{"compound": "β-Al0.5In0.25Ga1.25O3/β-Al0.75In0.25GaO3 on β-Al0.5In0.25Ga1.25O3(−201)", "method": "a dielectric-dependent hybrid + spin-orbit coupling", "electron barrier from the first layer into the second [eV]": 0.235, "calculated first layer's gap [eV]": 5.13, "calculated second layer's gap [eV]": 5.46}
{"compound": "Al0.3125Ga0.6875As/In0.3125Ga0.6875As0.8125P0.1875 on GaAs(001)", "method": "HSE06 + spin-orbit coupling", "electron barrier from the first layer into the second [eV]": -0.422, "hole barrier from the first layer into the second [eV]": -0.204, "calculated first layer's gap [eV]": 1.72, "calculated second layer's gap [eV]": 1.09}
{"compound": "InxGa1−xP (x = 0.5)/In0.6875Al0.3125As0.4375P0.5625 (substrate: GaAs(001))", "method": "HSE06 + spin-orbit coupling", "electron barrier from the first layer into the second [eV]": -0.0808, "hole barrier from the first layer into the second [eV]": -0.230, "calculated first layer's gap [eV]": 1.94, "calculated second layer's gap [eV]": 1.63}
{"compound": "HgxMg1−xSe (x = 0.5)/CdSe (substrate: ZnTe(001))", "method": "HSE06 + spin-orbit coupling", "electron barrier from the first layer into the second [eV]": 0.0568, "hole barrier from the first layer into the second [eV]": -0.0490, "calculated first layer's gap [eV]": 1.37, "calculated second layer's gap [eV]": 1.38}
{"compound": "AlxGa1−xN (x = 0.625)/InxGa1−xN (x = 0.125) (substrate: GaN(0001))", "method": "HSE06 + spin-orbit coupling", "electron barrier from the first layer into the second [eV]": -1.06, "calculated first layer's gap [eV]": 4.31, "calculated second layer's gap [eV]": 2.75}
{"compound": "AlxGa1−xAs (x = 0.625)/AlAs (substrate: AlAs(001))", "method": "HSE06 + spin-orbit coupling", "electron barrier from the first layer into the second [eV]": -0.198, "hole barrier from the first layer into the second [eV]": 0.229, "calculated first layer's gap [eV]": 1.96, "calculated second layer's gap [eV]": 1.99}
{"compound": "InAs/InP1−xSbx (x = 0.25) (substrate: InAs(001))", "method": "HSE06 + spin-orbit coupling", "electron barrier from the first layer into the second [eV]": 0.394, "hole barrier from the first layer into the second [eV]": -0.0436, "calculated first layer's gap [eV]": 0.300, "calculated second layer's gap [eV]": 0.650}
{"compound": "GaAs/InxAl1−xAs (x = 0.0625) (substrate: GaAs(001))", "method": "HSE06 + spin-orbit coupling", "electron barrier from the first layer into the second [eV]": 0.116, "hole barrier from the first layer into the second [eV]": 0.497, "calculated first layer's gap [eV]": 1.30, "calculated second layer's gap [eV]": 1.92}
{"compound": "GaAs/GaAs1−xPx (x = 0.1875) (substrate: GaAs(001))", "method": "HSE06 + spin-orbit coupling", "electron barrier from the first layer into the second [eV]": 0.0983, "hole barrier from the first layer into the second [eV]": 0.0568, "calculated first layer's gap [eV]": 1.30, "calculated second layer's gap [eV]": 1.46}
{"compound": "In0.875Al0.125As0.1875P0.75Sb0.0625/InAs (substrate: InAs(001))", "method": "HSE06 + spin-orbit coupling", "electron barrier from the first layer into the second [eV]": -0.475, "hole barrier from the first layer into the second [eV]": -0.113, "calculated first layer's gap [eV]": 0.888, "calculated second layer's gap [eV]": 0.300}
{"compound": "Ge/AlxGa1−xAs (x = 0.25) (substrate: Ge(110))", "method": "HSE06 + spin-orbit coupling", "remark": "this method failed a lab check: barrier for electrons", "electron barrier from the first layer into the second [eV]": 0.172}
{"compound": "InxGa1−xAs (x = 0.8125)/InxAl1−xAs (x = 0.8125) (substrate: In0.625Al0.375As(001))", "method": "HSE06 + spin-orbit coupling", "electron barrier from the first layer into the second [eV]": 0.220, "hole barrier from the first layer into the second [eV]": 0.108, "calculated first layer's gap [eV]": 0.412, "calculated second layer's gap [eV]": 0.740}
{"compound": "Si0.5Ge0.5/Si on Si0.53125Ge0.46875(001)", "method": "HSE06 + spin-orbit coupling", "electron barrier from the first layer into the second [eV]": -0.441, "hole barrier from the first layer into the second [eV]": 0.281, "calculated first layer's gap [eV]": 0.974, "calculated second layer's gap [eV]": 0.814, "measured": "the interface of Si with Si0.5Ge0.5: conduction band offset 130 meV, or 0.13 eV (Si0.5Ge0.5's edge is the higher, film, strained, on Si0.75Ge0.25 buffer, error 60 meV, in situ x-ray photoemission), valence band offset 240 meV (Si0.5Ge0.5's edge is the higher, film, strained, on Si0.75Ge0.25 buffer, error 60 meV, in situ x-ray photoemission)"}
{"compound": "Zn0.25Cd0.75S0.5Te0.5/AlAs1−xSbx (x = 0.6875) (substrate: InAs(110))", "method": "HSE06 + spin-orbit coupling", "remark": "this method failed a lab check: barrier for electrons", "electron barrier from the first layer into the second [eV]": 0.809}
{"compound": "Si1−xGex (x = 0.71875)/Ge1−xSnx (x = 0.03125) (substrate: Ge(001))", "method": "HSE06 + spin-orbit coupling", "electron barrier from the first layer into the second [eV]": 0.0785, "hole barrier from the first layer into the second [eV]": -0.239, "calculated first layer's gap [eV]": 0.774, "calculated second layer's gap [eV]": 0.614}
{"compound": "β-(AlxGa1−x)2O3 (x = 0.125)/β-Al0.75In0.5Ga0.75O3 (substrate: β-Ga2O3(001))", "method": "a dielectric-dependent hybrid + spin-orbit coupling", "electron barrier from the first layer into the second [eV]": -0.125, "calculated first layer's gap [eV]": 5.23, "calculated second layer's gap [eV]": 4.99}
{"compound": "InxAl1−xSb (x = 0.1875)/GaAs1−xSbx (x = 0.9375) (substrate: GaAs0.0625Sb0.9375(001))", "method": "HSE06 + spin-orbit coupling", "electron barrier from the first layer into the second [eV]": -0.442, "hole barrier from the first layer into the second [eV]": -0.258, "calculated first layer's gap [eV]": 1.26, "calculated second layer's gap [eV]": 0.561}
{"compound": "In0.0625Al0.0625Ga0.875Sb/GaAs1−xSbx (x = 0.9375) (substrate: InAs(001))", "method": "HSE06 + spin-orbit coupling", "electron barrier from the first layer into the second [eV]": -0.0906, "hole barrier from the first layer into the second [eV]": 0.0369, "calculated first layer's gap [eV]": 0.601, "calculated second layer's gap [eV]": 0.548}
{"compound": "β-Ga2O3/β-AlInxGa1−xO3 (x = 0.25) (substrate: β-AlIn0.5Ga0.5O3(−201))", "method": "a dielectric-dependent hybrid + spin-orbit coupling", "electron barrier from the first layer into the second [eV]": 0.687, "calculated first layer's gap [eV]": 4.87, "calculated second layer's gap [eV]": 5.62}
{"compound": "BaxSr1−xTiO3 (x = 0.5)/YInO3 (substrate: YInO3(001))", "method": "a dielectric-dependent hybrid + spin-orbit coupling", "remark": "this method failed a lab check: barrier for electrons", "electron barrier from the first layer into the second [eV]": 1.29}
{"compound": "KTaxSb1−xO3 (x = 0.5)/SrTiO3 (substrate: CaZr0.75Ti0.25O3(001))", "method": "a dielectric-dependent hybrid + spin-orbit coupling", "remark": "this method failed a lab check: barrier for electrons", "electron barrier from the first layer into the second [eV]": -0.876}
{"compound": "AlP0.75Sb0.25/In0.3125Ga0.6875P on In0.3125Ga0.6875P(110)", "method": "HSE06 + spin-orbit coupling", "electron barrier from the first layer into the second [eV]": 0.556, "hole barrier from the first layer into the second [eV]": 0.204, "calculated first layer's gap [eV]": 1.39, "calculated second layer's gap [eV]": 2.15}
{"compound": "Zn0.5Cd0.5Se/Cd0.375Mg0.625S0.25Se0.375Te0.375 on InP(001)", "method": "HSE06 + spin-orbit coupling", "electron barrier from the first layer into the second [eV]": 0.489, "hole barrier from the first layer into the second [eV]": -0.305, "calculated first layer's gap [eV]": 1.75, "calculated second layer's gap [eV]": 1.94}
{"compound": "MgS/Zn0.625Mg0.375S0.0625Se0.6875Te0.25 (substrate: GaAs(001))", "method": "HSE06 + spin-orbit coupling", "electron barrier from the first layer into the second [eV]": -0.436, "hole barrier from the first layer into the second [eV]": -1.99, "calculated first layer's gap [eV]": 4.53, "calculated second layer's gap [eV]": 2.11}
{"compound": "InxGa1−xAs (x = 0.1875)/AlxGa1−xAs (x = 0.5) (substrate: GaAs(001))", "method": "HSE06 + spin-orbit coupling", "electron barrier from the first layer into the second [eV]": 0.559, "hole barrier from the first layer into the second [eV]": 0.362, "calculated first layer's gap [eV]": 1.03, "calculated second layer's gap [eV]": 1.96}
{"compound": "In0.5Al0.3125Ga0.1875As/In0.5625Ga0.4375As0.3125P0.6875 (substrate: InP(001))", "method": "HSE06 + spin-orbit coupling", "electron barrier from the first layer into the second [eV]": 0.00177, "hole barrier from the first layer into the second [eV]": 0.0102, "calculated first layer's gap [eV]": 1.11, "calculated second layer's gap [eV]": 1.13}
{"compound": "AlSb/GaAs0.1875Sb0.8125 on InAs(001)", "method": "HSE06 + spin-orbit coupling", "electron barrier from the first layer into the second [eV]": -0.618, "hole barrier from the first layer into the second [eV]": -0.380, "calculated first layer's gap [eV]": 1.42, "calculated second layer's gap [eV]": 0.422}
{"compound": "Al0.9375Ga0.0625As0.5P0.5/Zn0.0625Mg0.9375S on Ge(110)", "method": "HSE06 + spin-orbit coupling", "remark": "this method failed a lab check: barrier for electrons", "electron barrier from the first layer into the second [eV]": 0.307}
{"compound": "ZnxCd1−xSe (x = 0.6875)/Zn0.8125Cd0.1875S0.25Se0.75 (substrate: Zn0.75Cd0.25Se(001))", "method": "HSE06 + spin-orbit coupling", "electron barrier from the first layer into the second [eV]": 0.141, "hole barrier from the first layer into the second [eV]": 0.0879, "calculated first layer's gap [eV]": 1.91, "calculated second layer's gap [eV]": 2.14}
{"compound": "In0.4375Al0.5625As0.25P0.75/In0.0625Ga0.9375As0.4375P0.5625 (substrate: GaAs(001))", "method": "HSE06 + spin-orbit coupling", "electron barrier from the first layer into the second [eV]": 0.0505, "hole barrier from the first layer into the second [eV]": -0.429, "calculated first layer's gap [eV]": 2.08, "calculated second layer's gap [eV]": 1.70}
{"compound": "GaSb/In0.625Al0.375As0.75Sb0.25 on GaSb(001)", "method": "HSE06 + spin-orbit coupling", "electron barrier from the first layer into the second [eV]": -0.363, "hole barrier from the first layer into the second [eV]": 0.450, "calculated first layer's gap [eV]": 0.589, "calculated second layer's gap [eV]": 0.676}
{"compound": "CdSe/CdS (substrate: CdS0.5Se0.5(110))", "method": "HSE06 + spin-orbit coupling", "electron barrier from the first layer into the second [eV]": 0.00914, "hole barrier from the first layer into the second [eV]": 0.574, "calculated first layer's gap [eV]": 1.35, "calculated second layer's gap [eV]": 1.94}